DFT results

| Compound | Symmetry | System | Theory | Remark | Ionization energy [eV] |
|---|---|---|---|---|---|
| trigonal C$_{2}$ScSe$_{2}$Y$_{3}$ | P3m1 | (11$\bar{2}$0) facet, 3.7 Å film | HISS | - | 4.16 |
| rhombohedral BaF$_{6}$Re | R$\bar{3}$m | (11$\bar{2}$0) facet, 11.2 Å film | r2SCAN+rVV10 | - | 5.94 |
| monoclinic AlCu$_{2}$InS$_{2}$Se$_{2}$ | C2 | (100) facet, 13.8 Å film | HSE06 | - | 5.47 |
| K2SnBr4 | C2/m | (110) surface, 8.1 Å film | HISS | - | 6.68 |
| Li6UO6 | R-3m | (10-11) surface, 5.2 Å film | r2SCAN+SOC | - | 4.67 |
| Ge2STe | P21/m | (010) surface, 4.0 Å film | LDA | - | 4.90 |
| SnPt3S8 | - | neutral Pt-on-S antisite (site 1 of 4) in a sheet, 36-atom cell | PBEsol | doubtful | 6.13 |
| monoclinic ordered Ga$_{0.4}$Al$_{0.6}$N | C2/m | (100) facet, 9.8 Å film | TASK | - | 4.53 |
| monoclinic NiS$_{6}$Ta$_{2}$ | C2/m | two-dimensional crystal, 1 layer | HSE06+D3(BJ) | - | 5.90 |
| orthorhombic AsBiSe | Pnma | (110) facet, 5.2 Å film | r2SCAN+D3(BJ)-ATM+SOC | - | 4.48 |
| trigonal As$_{2}$Ga$_{3}$Sb | P31m | (10$\bar{1}$0) facet, 18.5 Å film | LDA | - | 4.81 |
| trigonal BaMnP$_{2}$S$_{8}$ | P$\bar{3}$ | (10$\bar{1}$0) facet, 10.0 Å film | PBEsol | - | 5.64 |
| tetragonal BeTe$_{2}$Zn | I$\bar{4}$2d | (110) facet, 8.3 Å film | r2SCAN | - | 5.54 |
| NiO$_{2}$ (nickel(IV) oxide) | - | two-dimensional crystal | AM05 | - | 7.90 |
| rhombohedral AsBiSe$_{3}$ | R3m | two-dimensional crystal, 2 layers | HSE06 | - | 5.88 |
| monoclinic BaTa$_{2}$O$_{6}$ (barium metatantalate) | C2/m | (010) facet, 7.8 Å film | HSE06 | - | 7.18 |